BiBr3 (bismuth tribromide) (space group No. 71) | r2SCAN+D4 | DOS effective mass of electrons mde 1.43 mₑ | smallest splitting between the lowest and next conduction bands near the conduction band minimum 2.01 eV | electron effective mass in the lightest direction 0.06 mₑ | splitting between the lowest and next conduction bands at the conduction band minimum 2.19 eV | DOS effective mass md* for holes 2.41 mₑ | minimum splitting between the top two valence bands near the VBM 0.37 eV
Li2AlF5 (space group No. 12) | r²SCAN | ρ 2.69 g cm⁻³ | energy above the convex hull of competing phases 15 meV per atom | E_coh 4.92 eV/atom